WC gives LaRhP in P6₃/mmc (remark: doubtful: the average over energy may be far from the value at the Fermi level itself, and can even change the other way) a density of states within about 0.2 eV of the Fermi level of 0.871 states/eV per atom.
DFT-PBEsol predicts that La₂PdGa in P4/mmm has an elastic Debye temperature of 180.1 K.
MACE-MPA-0 (machine-learned potential) gives AgAlSTe in I2₁2₁2₁ a volume of 26.6 Å³ per atom.
DFT-PBEsol gives TiV₂Co₆Sn₃ in Immm (16 GPa) a volume of 12.3 Å³ per atom.
PET-OMat-S (machine-learned potential) gives MgCd₃SSe₃ in R3m (+1% isotropic strain within the (0001) plane) a volume of 28.5 Å³ per atom.
MS-PBEl gives Ti₄RuPd in P4/mmm (-1% isotropic strain within the (001) plane) an energy relative to the unstrained cell of 3.419 meV/atom and a mean in-plane stress, positive in tension of -2.731 GPa.
GW (G₀W₀@PBEsol) predicts that B2 CoGa in Pm3̄m ((111) in-plane biaxial strain of +3%, no out-of-plane cell relaxation) has a computed band gap of 0.00 eV.
DFT-PBEsol gives Zn2SnSiAs4 in I-42m (at 1 GPa) a lowest optical phonon at the zone centre (negative if imaginary) of 61.67 cm⁻¹.